{"formula": "TaW", "sg": "Cmmm", "case": "ε = -4.5% along [010], all other strain components zero", "xc": "rSCAN", "density of states within about 0.2 eV of the Fermi level [states/eV per atom]": 0.690, "mean Fermi velocity [10⁵ m/s]": 6.833}
{"formula": "Cd3S2Se", "sg": "P3m1", "case": "uniaxially strained by +1% along [0001]", "xc": "PBEsol", "mean transverse strain [%]": -0.308}
{"formula": "CdSnO2", "sg": "P4mm", "xc": "revPBE", "calculated band gap [eV]": 0.59}
{"formula": "B2 CuPd", "xc": "WC", "remark": "doubtful", "density of states within about 0.4 eV of the Fermi level [states/eV per atom]": 0.676}